Computed values

1. silicon, vacancy–fluorine defect pair (V_Si–F_i), charge 0, spin 1/2, about Cs symmetry, nucleus: Si with 3 Si at 2.35 to 2.48 Å, 3.84 Å from the atom with the most spin, mean of 2 alike: DD-PBE0 on HSE06 geometries spin density integrated over the atom's Voronoi cell 0.022 electrons
2. 4H-silicon carbide, carbon–hydrogen defect pair (C_i–H_i), 4H polytype, charge 0, spin 1/2, about Cs symmetry, nucleus: Si with 4 C at 1.77 to 1.89 Å, 1.77 Å from the atom with the most spin: HSE06 hybrid DFT spin density integrated over the atom's Voronoi cell 0.009 electrons, s-orbital spin population in the atom's PAW sphere -0.004 electrons, PAW-sphere p spin population of the atom -0.010 electrons, integrated d spin density inside the atomic PAW sphere 0.012 electrons